First-principles data

compound & symmetry & case & theory & volume [Å3/atom] \\
\hline
PPd5Si & No. 123 & - & PET-OMat-S (machine-learned potential) & 14.8 \\
CuAlSnTe4 (copper aluminum tin telluride) & No. 82 & - & PBEsol & 30.3 \\
HgSe2Te3Zn4 & No. 160 & +1.2% [11-20] uniaxial strain & Hartree-Fock & 30.6 \\
Ba2Cl2O2Zn & No. 12 & - & MACE-MPA-0 (machine-learned potential) & 24.4 \\